{"compound": "body-centered cubic potassium metal", "system": "(110)-oriented surface, 18.7 Å film", "expt.": "K (bcc, Im-3m): mean surface energy = 0.149 J/m²", "method": "WC", "remark": "doubtful: it includes the strain energy of another functional's geometry", "surface formation energy [J m-2]": 0.11}